Computed values

Mg3S2Se2Zn (Fmm2) by PBEsol => mean distance from Mg to its 4 nearest neighbours 2.505 Å
CSnZr2 MAX phase (P6_3/mmc) by PBE => density of states within about 0.4 eV of the Fermi level 0.388 states/eV per atom